First-principles data

According to PBEsol, monoclinic Na2SbTe4Y (space group No. 10) has a volume per atom of 30.8 Å³ per atom.
According to HSE06+D3(BJ), hexagonal MoVSe4 (molybdenum vanadium selenide) (space group No. 187) has a lowest q = 0 optical phonon frequency ν_opt (minus sign if imaginary) of 35.01 cm⁻¹.